Calculations on the point defect Pt(Ti) in L12 Pd3Ti (Pm-3m) (1-in-8 replacement) with MACE-MPA-0 (machine-learned potential) yield a substitution energy of 1.86 eV.
Calculations on Ruddlesden–Popper TiNdNaO4 (P4/nmm) with B3PW91 (remark: doubtful) yield a calculated widest gap near the Fermi level of 4.123 eV.
Calculations on RuLaNAs (P4/nmm) with HSE06 hybrid DFT yield a calculated band gap of 0.00 eV.
Calculations on the point defect Fe(Mo) in MoP (P3m1) (1-in-18 replacement) with DFT (PBEsol) yield a density of states within about 0.4 eV of the Fermi level of 0.406 states/eV per atom, a spin polarisation near the Fermi level of -0.74 %, a net spin moment of the cell of 1.357 μB and a largest spin moment on one atom of 1.380 μB.
With r2SCAN+rVV10, we obtain for the (100) surface plane of Sn7Au2Ni4 (C2/m) (film thickness 13.2 Å) a density of states within about 0.2 eV of the Fermi level of 0.432 states/eV per atom.
Calculations on the (10-10) surface of LuRe2 (P63/mmc) (4.6 Å film) with PET-OMat-S (machine-learned potential) yield a surface energy of 2.32 J/m².
Calculations on the (001) surface of Au4Si (C2221) (3.9 Å film) with r2SCAN meta-GGA yield a calculated band gap of 0.00 eV.
With r2SCAN+D3(BJ)-ATM+SOC, we obtain for YScInN3 (C2) a calculated widest gap near the Fermi level of 1.906 eV and a calculated gap between filled and empty levels of 1.906 eV.
Calculations on the (11-20) surface plane of Mg2STe (R3m) (film thickness 10.6 Å) with HISS+SOC yield a calculated band gap of 3.26 eV.
Calculations on P substituting for S (site 2 of 2) in Cu2HgSnS3Te (Cm) (1 in 12) with HSE06 hybrid DFT yield a substitution energy of 1.43 eV.
Calculations on the (11-20) surface plane of RuTi4 (R-3m) (film thickness 6.6 Å) with HSE06 hybrid DFT (remark: doubtful: it includes the strain energy of another functional's geometry) yield a surface energy of 2.39 J/m².
With DFT (PBEsol), we obtain for the point defect Si(Tl) in InTlCu2S4 (I-4) (1-in-4 replacement) a substitution energy of -0.20 eV.
With r2SCAN meta-GGA, we obtain for Sc6TeSSe (Cm) a volume of 21.4 Å³ per atom.
With PBE0, we obtain for Ag2LiFrS2 (C2/m) a calculated band gap of 3.85 eV.
Calculations on RuOsTa2 (C2) with PET-MAD-S 1.6 (machine-learned potential) yield a volume of 15.9 Å³ per atom.
Calculations on a free-standing 2D crystal of Ta2FeS6 (C2/m) (1 ML) with HSE06 hybrid DFT (remark: doubtful: it includes the strain energy of another functional's geometry) yield an energy of formation of -0.93 eV per atom.
Calculations on Ga2SbP (Pmc21) with DFT (PBEsol) yield an energy of mixing from GaP and GaSb in the P63mc structure of 45.03 meV/atom.
Calculations on the (100) surface of FrCuO (Cmcm) (9.1 Å film) with DFT (PBEsol) yield a surface energy of 0.22 J/m².
Calculations on the point defect I(Te) (site 2 of 2) in mitrofanovite Pt3Te4 (R-3m) (1-in-16 replacement) with rVV10 yield a density of states within about 0.4 eV of the Fermi level of 0.396 states/eV per atom.
With r2SCAN meta-GGA, we obtain for the (110) surface plane of RhTi2 (I4/mmm) (film thickness 6.4 Å) a density of states within about 0.2 eV of the Fermi level of 1.215 states/eV per atom.
With optB88-vdW, we obtain for the (110) surface plane of AuNb3 (P4/mmm) (film thickness 9.5 Å) (remark: doubtful: it includes the strain energy of another functional's geometry) a surface energy of 2.14 J/m².
With vdW-DF-C09, we obtain for the point defect Co(Ir)^{×} in CoIrSc2 (Fm-3m) (32 atoms per supercell, pure elements as reference) (remark: doubtful: it includes the strain energy of another functional's geometry) a defect formation energy of 1.65 eV.
With r2SCAN+D3(BJ)-ATM, we obtain for Zn substituting for Na in Na2CS3 (C2/c) (1 in 12) a substitution energy of 2.04 eV.
With HSE06 hybrid DFT, we obtain for the point defect V(Rb)^{×} in B2 RbH (supercell of 32 atoms, under rubidium-rich conditions) (remark: doubtful: it includes the strain energy of another functional's geometry) a defect formation energy of 2.39 eV.
Calculations on the (10-10) surface plane of W6Ta (R-3) (film thickness 6.8 Å) with r2SCAN meta-GGA yield a surface energy of 3.73 J/m².
Calculations on GaAl4As5 (I-4m2) with DFT (PBEsol) yield a volume of 22.8 Å³ per atom.
With TM, we obtain for the (110) surface plane of MoZrO4 (I4_1/amd) (film thickness 5.3 Å) an electron affinity of 3.06 eV.
Calculations on the point defect Sb(Se) (site 3 of 3) in Si2SSe3 (Cm) (1-in-18 replacement) with r2SCAN+D3(BJ) yield a net spin moment of the cell of 1 μB and a largest spin moment on one atom of 0.330 μB.
Calculations on the (110) surface of CaPtAs (Pmc21) (7.8 Å film) with r2SCAN+rVV10+SOC (remark: doubtful: it includes the strain energy of another functional's geometry) yield a surface energy of 1.36 J/m².
Calculations on the (001) surface plane of Pt2Ca5 (C2/c) (film thickness 11.2 Å) with r2SCAN+SOC (remark: doubtful: it includes the strain energy of another functional's geometry) yield a surface energy of 0.80 J/m².
Calculations on InAu2Er (Fm-3m) with EV93 yield a net moment of 0.66 μB per atom.
With HSE06 hybrid DFT, we obtain for As substituting for P in SnPS3 (P21/c) (1 in 8) (remark: doubtful: the cells may differ in a second way, such as a distortion that only some of them made, so their differences needn't come from the stated change) a calculated widest gap near the Fermi level of 2.865 eV and a calculated gap between filled and empty levels of 2.865 eV.